First-principles data

[PBEsol] tetragonal (P42/nmc) HfO2 with Eu on 18.8% of the cation sites and compensating vacancies on 4.69% of the O sites, stress-free, one quasi-random Hf26Eu6O61 cell (remark: not checked against measurements; the tetragonal cell is distorted, and is tetragonal only on average; nearer to cubic than to tetragonal): ⟨ε∞⟩ = 5.01
[r2SCAN] amorphous oxide with a metal composition of In:Ga:Zn = 3:2:1, O atom (bonded to 1 In and 2 Ga; 2.72 Å from the defect) at an O vacancy holding one H (charge -1; as H on metal; the missing O was bonded to 2 In and 1 Ga; nearest metals In at 1.9 Å, In at 2.1 Å, Ga at 2.4 Å, Ga at 3.3 Å and Ga at 3.4 Å) (remark: not checked against measurements; a learned potential made the glass; it may ionize in a larger cell; metals trap two of the electrons, and in HSE06 such forms are almost never as stable as charge +1; without the cell's charged background, about 0.2 eV higher per unit of positive charge; with the core hole its sign may differ): initial-state ΔBE(O 1s) vs. the O mean in the defect-free film = 0.24 eV, change in the atom's initial-state O 1s binding energy on introducing the defect = -0.29 eV
[LAK with a full core hole on r2SCAN geometries] amorphous oxide with a metal composition of In:Ga:Zn = 4:1:1, O atom (neighbours In at 2.02 Å (which has 5 O), In at 2.03 Å (6 O), Zn at 2.09 Å (5 O); 3.99 Å from the defect) at an O vacancy (charge +2; the missing O was bonded to 4 In; nearest metals In at 2.0 Å, In at 2.6 Å, In at 2.6 Å, In at 2.7 Å and In at 3.6 Å) (remark: such values missed their lab check; a learned potential made the glass; includes a lasting rearrangement of the glass): chemical shift of the O K absorption edge onset vs. the same atom with the defect absent = -0.20 eV, O K-edge XAS centroid shift vs. the same atom in the defect-free structure = -0.19 eV
[ωB97M-V/C-PCM//B3LYP-D4] the aqueous cleavage of the Si-Cl bond of Si(SiH3)3-Cl (a cluster model of silicon after a halogen's etch) by acid hydrolysis with H3O⁺, 1 further explicit water, etchant at 1 mol/L, direct path with no adduct (remark: this method missed its lab check; the change with temperature is unreliable; rough, as its top isn't a saddle; with so few waters the barrier may be far off): lg(k/s⁻¹) per bond from Eyring theory at 80 °C and c(etchant) = 1 mol/L = -6.2, lg(k/s⁻¹) per bond from Eyring theory at 160 °C and c(etchant) = 1 mol/L = -4.0
[r2SCAN+rVV10] bare InP (110) substrate, C atom (in CH3; bonded to 3 H, and to P of the surface) of reacted InMe3 (split into C2H6In (on In and P) and CH3 (on P)), adsorbed at an areal density of 0.68/nm² (remark: other products may be lower): internuclear distance of the carbon-hydrogen bond = 1.09 Å, C–P(surf) bond length = 1.86 Å, perpendicular height above the outermost heavy atom of the adsorbate-free substrate = 1.1 Å
[r2SCAN+rVV10] unsupported (110) nanosheet comprising 6 cationic layers of t-Hf₀.₅Zr₀.₅O₂ (P42/nmc), Miller indices referred to a 3.6 × 3.6 × 5.2 Å cell, alternating Hf and Zr planes, 1 NH₃ adsorbed per 26 Å² cell on each surface (remark: not checked against measurements; it may have no barrier to the lower form; only metastable): E_rel with respect to the lowest minimum located for this film = 183 meV per cation
[r2SCAN] an extra Ag atom in fluorosilicate glass (SiOF) with 7% F, charge 0, mean over cells (remark: not checked against measurements; the glass is a bond-switching model): energy barrier to migrate 10 Å from the most stable site = 0.80 eV
[transition-state theory on PBEsol with r2SCAN+rVV10's prefactor] isolated Al adatom on Nb(110) (remark: the same calculation in r2SCAN+rVV10 missed its lab check on barriers): adatom hop rate per path along the easy diffusion direction at 25 °C = 3.3e+07 s⁻¹, adatom hop rate per path along the easy diffusion direction at 100 °C = 3.5e+08 s⁻¹, adatom hop rate per path along the easy diffusion direction at 250 °C = 5e+09 s⁻¹, adatom hop rate per path along the easy diffusion direction at 400 °C = 2.2e+10 s⁻¹
[r2SCAN] F-decorated V_N near the interface between Al₂SiO₅ and GaN(0001), depth 0.8 Å in the GaN, N-polar (0001̄) face against Al₂SiO₅, interface 2 (remark: one site in one model; includes a wider rearrangement of the stack; not checked against measurements): passivation reaction energy relative to F₂ molecules, with the Fermi level at GaN midgap (negative if exothermic) = -4.53 eV, HF-based passivation reaction energy with 1/2 H₂ by-product (negative if exothermic), Fermi energy at mid-gap of GaN = -1.72 eV
[r2SCAN] amorphous In-Ga-Zn oxide (In:Ga:Zn = 10:1:1), 13 non-hydroxyl O atoms (those within 4 Å of the defect) at interstitial H (charge +1; as a hydroxyl; nearest metals Zn at 2.5 Å, In at 2.8 Å, In at 2.9 Å, In at 3.0 Å and In at 3.0 Å) (remark: not checked against measurements; a learned potential made the glass; the structure isn't a minimum in HSE06; includes a lasting rearrangement of the glass; without the cell's charged background, about 0.2 eV higher per unit of positive charge): mean O 1s binding energy shift in the initial-state approximation, relative to the same atoms without the defect = -0.01 eV
[r2SCAN with semicore states] a-GaZnO (Ga:Zn = 5:1), O atom (bonded to 3 Ga at 1.84 to 1.94 Å), sample 5, generated by quenching, no defect introduced (remark: such values missed their lab check; a learned potential made the glass): ¹⁷O C_Q = 5.44 MHz
[PBEsol (partly with r2SCAN force constants) + T-matrix and Boltzmann transport] ZnInGaO₄ (R3m), W_In defect, ordered structure, charge state +2, 1 unpaired electron, free-carrier scattering neglected, defect concentration 1 × 10²⁰ cm⁻³, 300 K, RTA (remark: the same calculation in r2SCAN missed its lab check on dopants that give free carriers; the defect's scattering is probably a little low; leaves out scattering by the defect's spin or reorientation; the change in the bonds probably reaches beyond the atoms calculated; the real, disordered material conducts heat much less well; sensitive to a small gap between the defect's levels): ν at 50% cumulative κL = 1.3 THz, phonon MFP at 50% thermal conductivity accumulation = 220 nm